Task: estimate the r2SCAN+U+rVV10 result for CoBrCl [I2$_{1}$2$_{1}$2$_{1}$].
Answer: calculated band gap E$_{g}$ 3.05 eV

Task: estimate the GGA-PBE result for Rb$_{2}$Na$_{2}$CdBi$_{2}$ [R$\bar{3}$m].
Answer: volume 44.4 Å³ per atom

Q: What does the free ion's multiplets give for LiEu$_{3}$N$_{2}$ [R$\bar{3}$m]?
A: The effective magnetic moment of the free f ion at room temperature is 3.1 μ_B.

Task: estimate the r2SCAN+D4 result for C2NS2 [P2/c].
Answer: total magnetic moment per atom 0.00 μB/atom

Task: estimate the r²SCAN result for HfWCo [Imma] (no spin).
Answer: volumetric mass density 14.82 g/cm³, cohesive energy 6.42 eV atom⁻¹ and DOS at E$_{F}$ 1.11 per eV per atom

Q: What does HSEsol give for Zn$_{3}$Al$_{2}$Te$_{6}$ [P31m]?
A: The total magnetic moment per atom is 0.00 μB/atom.

Q: What does r²SCAN give for Cu$_{2}$MnFeS$_{4}$ [I$\bar{4}$2m]?
A: The volume is 18.6 Å³ per atom.

Q: What does r²SCAN give for CsAuBr3 [Pm-3m]?
A: The modulus of elasticity in shear is 15 GPa and the Young's modulus is 39 GPa.

Task: estimate the r²SCAN result for Mn$_{2}$Os [Cmcm].
Answer: total magnetic moment per atom 0.00 μB/atom

Q: What does r²SCAN give for Li$_{5}$ReN$_{4}$ [Pmmn]?
A: The total magnetic moment per atom is 0.00 μB/atom.

Q: What does r²SCAN give for VFe$_{2}$Ru [P4mm]?
A: The volumetric mass density is 8.67 g/cm³, the signed distance to the hull of all other phases (positive above) is 4 meV/atom, the cohesive energy is 5.24 eV atom⁻¹ and the DOS at E$_{F}$ is 0.60 per eV per atom.

Task: estimate the r2SCAN+U+rVV10 result for Mn6Ge11O28 [P-1] (remark: the magnetic order is undecided).
Answer: total magnetic moment per atom 0.00 μB/atom